Calculated properties

Compound; Symmetry; Theory; Result
BaYbFe₄O₇; P2₁, #4; r²SCAN+U; electron effective mass 26.00 m₀
FrBe₂(BO₃)F₂; R32, #155; r2SCAN; "number of 2p electrons per boron atom in filled states 1.1; mean energy of the filled boron 2p states measured from the valence band edge -3.94 eV; number of 2p electrons per oxygen atom in filled states 5.0; mean energy of the filled oxygen 2p states measured from the valence band edge -2.57 eV; number of 2p electrons per fluorine atom in filled states 5.7; mean energy of the filled fluorine 2p states measured from the valence band edge -1.93 eV"
Sr2MnRh4Sb3; P-4m2; r2SCAN; heat of formation -0.75 eV/atom
CaTi₂O₅; Pbam, #55; r2SCAN; "mean Bader charge on calcium atoms 1.64 e; mean Bader charge on titanium atoms 2.32 e; mean Bader charge on oxygen atoms -1.25 e"
ZrFe₁₀B₃; Fm3̄m, #225; r2SCAN; "local magnetic moment on Zr -0.49 Bohr magnetons; local magnetic moment on B -0.22 Bohr magnetons"
KEr₂Cu₃Se₅; Cmcm, #63; r2SCAN; bulk modulus B 52 GPa
YCoIrGe₂; I4̄m2, #119; r2SCAN; DOS at E_F 0.47 per eV per atom
MgHf5N6; C2/m; r2SCAN; single-crystal elastic constant C46 28.6 GPa